DFT results

PBE+D3(BJ) run on Sn3S5Se in Cm, sheet, 1 layer (remark: doubtful) finished: electron affinity = 5.1 eV
GGA-PBE run on CsRb₃Au₄ in P4/mmm, No. 123, Cd-for-Au substitution (CdAu), 25% Cd-doped finished: calculated gap between filled and empty levels = 0.000 eV
r2SCAN meta-GGA run on SnGeTi₂O₈ in Pmmm, No. 47 finished: electron effective mass = 0.65 electron masses
PBEsol0 run on Pb₂HfZrO₆ in P4mm, No. 99 finished: calculated band gap = 3.9 eV
SevenNet-l3i5 (machine-learned potential) run on MgZnSe₂ in R3̄m, No. 166, Cu-for-Zn substitution (CuZn), 1 of 7 replaced finished: substitution energy = 1.1 eV
GGA-PBE run on WNb₂ in P3̄m1, No. 164, +1% in-plane biaxial strain, (0001)-oriented (pseudocubic {111}) finished: lattice constant a = 4.647 Å, lattice constant c = 2.784 Å
PET-OMat-S+D3(BJ) (machine-learned potential) run on MnBi₂Se₂Te₂ in R3̄m, No. 166 finished: volume = 28 Å³ per atom
GGA-PBE run on vanadium aluminum carbide MAX phase(101̄0) surface in P6₃/mmc, No. 194, 5.0 Å thick (remark: doubtful) finished: density of states within about 0.2 eV of the Fermi level = 0.665 states/eV per atom
HSE06+D3(BJ) run on InGa₃S₄ in P3m1, No. 156 finished: calculated widest gap near the Fermi level = 2.173 eV, calculated gap between filled and empty levels = 2.173 eV
PET-MAD-S 1.6 (machine-learned potential) run on NbMoSi₃C₅ in Cm, No. 8 finished: transverse speed of sound in a polycrystal = 4.137 km/s, elastic Debye temperature = 608.7 K
rev-vdW-DF2 run on Ti₃NiSi₄ in Pm, No. 6, Ge-for-Si substitution (GeSi) (10-fold site), 25% Ge-doped finished: density of states within about 0.4 eV of the Fermi level = 0.551 states/eV per atom
GGA-PBE run on barium titanium oxide in C222₁, No. 20, neutral O vacancy (VO) (site 5 of 5), cell size N_atoms = 30 (remark: doubtful: the moment doesn't fit the electron count, so bands are partly filled on this k-mesh) finished: calculated widest gap near the Fermi level = 2.137 eV, calculated gap between filled and empty levels = 0.000 eV; vs measured: undoped BaTiO3 (tetragonal, P4mm): band gap = 3.3 eV